Calculated properties

| crystal | case | theory | remark | Fermi level at the +4/+3 charge-state crossover, relative to the monolayer MoS2 VBM [eV] | (+4/+3) transition level below the conduction band minimum of monolayer MoS2 [eV] | (+4/+3) charge transition level above the VBM of amorphous HfO2 [eV] | E_C − E_t (+4/+3, a-HfO2) [eV] | Fermi level at the +3/+2 charge-state crossover, relative to the monolayer MoS2 VBM [eV] | (+3/+2) transition level below the conduction band minimum of monolayer MoS2 [eV] |
|---|---|---|---|---|---|---|---|---|---|
| S_O near the a-HfO2/monolayer MoS2 interface | 5.5 Å into the amorphous HfO2 from interface 2, at a site bonded to 3 Hf | HSE06+D3(BJ) | one site in one model; a metastable level; not converged with the cell's size; its depth differs with its charge; this method missed its lab check | 1.93 | 0.19 | 2.80 | 2.75 | 0.74 | 1.38 |